Computed values

| compound | case | theory | a_iso(¹⁷O) [MHz] | ¹⁷O anisotropic HFCC A_aniso (A∥ = A_iso + 2A_aniso) [MHz] | ¹⁷O quadrupole coupling constant [MHz] | net spin within the atom's Voronoi cell [electrons] |
|---|---|---|---|---|---|---|
| monoclinic hafnia | Zr on the Hf site next to Cu in an interstitial position (Zr_Hf–Cu_i), charge +2, spin 1/2, about C1 symmetry, nucleus: O with 1 Cu at 1.90 Å and 3 Hf at 2.14 to 2.20 Å, 1.9 Å from the atom with the most spin, the lower in isotropic coupling's size of 2 such | DD-PBE0 on HSE06 geometries | -31.7 | -17.1 | -3.34 | 0.093 |